{"compound": "amorphous SiO2 surface with an OH density of 4.1 nm⁻²", "system": "reaction C8H18O3P* + H2 → OctPO3H2 + H* at a full inhibitor layer of octylphosphonic acid (bound by OctPO3H2 + OH* → PC8H18O3* + H2O; 4.1 per nm²), lateral cell area 1.45 nm², under 10 Pa of gas", "method": "transition-state theory on HSE06-D3(BJ)//r²SCAN+rVV10", "remark": "r2SCAN+rVV10 missed its lab check on layers' densities and losses; one patch of a glass that a learned potential made; the loss may only thin the layer; the reference surface relaxed to a lower form; the slab has a lower form", "log10(net TOF / s⁻¹) at 150 °C, without competing reactions": -15.9, "log10(net TOF / s⁻¹) at 250 °C, without competing reactions": -12.2, "log10(net TOF / s⁻¹) at 350 °C, without competing reactions": -9.8, "log10(net TOF / s⁻¹) at 450 °C, without competing reactions": -8.0}
{"compound": "amorphous HfO2 with 6.7 OH per nm²", "system": "reaction O-H* + Y(MeCp)3 → O-Y(MeCp)2* + MeCpH (Y(MeCp)3 = tris(methylcyclopentadienyl)yttrium) at a full inhibitor layer of butanethiol (bound by BuSH + OH* → C4H9S* + H2O; 3.3 per nm²), 1.19 nm² cell", "method": "r²SCAN+rVV10", "remark": "a spectator ligand has slipped on or left its metal; a surface atom is drawn up, over an unknown barrier; an unconfirmed saddle; one patch of a glass that a learned potential made", "interatomic distance between the reacting hydrogen and carbon atoms at the transition state [Å]": 1.27, "interatomic distance between the reacting yttrium and oxygen atoms at the transition state [Å]": 2.41, "interatomic distance between the reacting oxygen and hydrogen atoms at the transition state [Å]": 1.34, "transition-state Y···C separation, minimum of 5 reacting pairs [Å]": 2.85, "largest of 5 reacting Y–C interatomic distances at the saddle point [Å]": 3.06}